- uncoated RuAl(110) substrate, ordered monolayer of the amine C18H39N (R-NH2 → RNH2*, R = octadecyl), coverage 3.19 molecules nm⁻², 2 per surface cell: rev-vdW-DF2 (remark: r2SCAN+rVV10's magnetism here may be an artefact) number of gauche bonds in the tails 0 per cell, mean number of bonds to the surface 1 per molecule, mean bond length from the molecule's N to the surface's Ru 2.25 Å
- Ge(100)-(2×1) with one SH and one H on each dimer, all SH on the same side of the dimer row, etch step (*Ge)2(*GeH)Ge(SH) + HF(g) + HF(g) → (*Ge)(*GeH)GeF(SH) + *GeH + HF(g) (HF breaking the Ge-Ge back bond, with a second HF as the proton's relay), initial-state site: d(Ge–S) = 2.26 Å, d(Ge–Ge) = 2.45, 2.46, 2.50 Å, cell area 1.28 nm²: rev-vdW-DF2//r²SCAN+rVV10 (remark: r2SCAN+rVV10 missed its lab check on barriers) activation barrier (from the adsorbed state) 1.40 eV, transition-state energy (relative to the separated reactants) 0.50 eV, reverse barrier (from the adsorbed products) 0.46 eV